KLaHf<sub>2</sub>S<sub>6</sub> (C2/m, no. 12) by DFT (r2SCAN) → bulk modulus B<sub>0</sub> 25 GPa
Sc<sub>2</sub>Ti<sub>2</sub>MnPt<sub>5</sub> (Cmcm, no. 63) by DFT (r2SCAN) → calculated density 11.99 g/cm^3, E<sub>compound</sub> − E<sub>competing</sub> phases 59 meV per atom, E<sub>coh</sub> 5.94 eV atom⁻¹, electronic density of states at the Fermi level N(E<sub>F</sub>) 0.52 per eV per atom
Cs<sub>3</sub>TlBr<sub>6</sub> (R-3c, no. 167), gap: HSE06 by the Bethe-Salpeter equation (on r2SCAN's bands) → lowest singlet exciton binding energy from the Bethe–Salpeter equation 1.306 eV, exciton singlet–triplet splitting 175.5 meV
SrSmFeO<sub>4</sub> (I4mm, no. 107) by r2SCAN+U (remark: 4f levels left out) → computed minimum direct energy gap 2.64 eV
BaMnP (P4/nmm, no. 129) by DFT (r2SCAN) → heat of formation -0.9 eV atom⁻¹
Ca<sub>3</sub>PdBr<sub>4</sub> (P-3m1, no. 164), start: r²SCAN by G₀W₀@r2SCAN → smallest direct quasiparticle gap from G0W0 on top of r2SCAN 1.79 eV, difference between the direct and fundamental band gaps (G0W0 from r2SCAN) 0.00 eV
NaLiCrO<sub>4</sub> (I2<sub>1</sub>2<sub>1</sub>2<sub>1</sub>, no. 24) by DFT (r2SCAN) → calculated density 2.77 g/cm^3, E<sub>compound</sub> − E<sub>competing</sub> phases 29 meV per atom, E<sub>coh</sub> 4.57 eV atom⁻¹
Sr<sub>2</sub>Ac<sub>2</sub>Fe<sub>4</sub>O<sub>11</sub> (P4/mmm, no. 123) by DFT (r2SCAN) → heat of formation -2.6 eV atom⁻¹
thallium fluorosilicate (Fm-3m, no. 225) by r2SCAN+rVV10 → bulk modulus B<sub>0</sub> 30 GPa
Li11Mg2N5 (R3m) by DFT (r2SCAN) → mean atomic volume 9 Å^3/atom
Fe<sub>2</sub>SiO<sub>4</sub>F (C2/c, no. 15) by PBE+U → net spin moment 0.0 μB per atom
PCl4 (P-421m) by r2SCAN+D4 → mean atomic volume 28 Å^3/atom
K<sub>2</sub>ZnS<sub>2</sub> (Ibam, no. 72) by DFT (r2SCAN) → mean atomic volume 26 Å^3/atom
K<sub>2</sub>FeIO<sub>6</sub> (R-3m, no. 166) by r2SCAN+U → mean atomic volume 13 Å^3/atom
Mg<sub>2</sub>Al<sub>2</sub>SbSe<sub>5</sub> (P-3m1, no. 164) by r2SCAN+rVV10 (remark: the crystal is unstable) → energy change ΔE on giving off solid Se 1.18 eV atom⁻¹
tantalum monoboride (Cmcm, no. 63) by DFT (PBE) → computed band-gap energy 0.0 eV; vs measured: band gap = 0 eV (a metal, no gap)
Li<sub>2</sub>CdSiS<sub>4</sub> (Pc, no. 7) by HSEsol → heat of formation -1.1 eV atom⁻¹
Ba<sub>2</sub>InS<sub>3</sub>Br (Amm2, no. 38) by r2SCAN+rVV10 → calculated density 4.38 g/cm^3, E<sub>compound</sub> − E<sub>competing</sub> phases 47 meV per atom, E<sub>coh</sub> 4.43 eV atom⁻¹
Eu<sub>2</sub>SeCl<sub>2</sub> (P-3m1, no. 164) by r2SCAN+rVV10 → largest site-resolved magnetic moment 6.85 Bohr magnetons, net magnetization 1.17 T, energy of the lowest non-ferromagnetic order relative to the ferromagnetic state 2 meV per magnetic atom
RbEuO<sub>2</sub> (R-3m, no. 166) by DFT (r2SCAN) → calculated density 6.23 g/cm^3, E<sub>compound</sub> − E<sub>competing</sub> phases -138 meV per atom, E<sub>coh</sub> 4.66 eV atom⁻¹
Na<sub>2</sub>CdO<sub>2</sub> (P2<sub>1</sub>/c, no. 14) by DFT (r2SCAN) → mean atomic volume 15 Å^3/atom
CaPdF<sub>6</sub> (R-3, no. 148) by hybrid DFT (HSE06) → computed minimum direct energy gap 4.63 eV, calculated density 3.43 g/cm^3; vs measured: density = 3.8 g/cm³ (LiSbF6 type, direct density measurement)
chlorine nitrate (P2<sub>1</sub>, no. 4) by rev-vdW-DF2 → heat of formation -0.2 eV atom⁻¹
LaIrIn<sub>5</sub> (P4/mmm, no. 123), spin polarisation off by DFT (r2SCAN) → G 42.9 GPa, elastic modulus (E) 109 GPa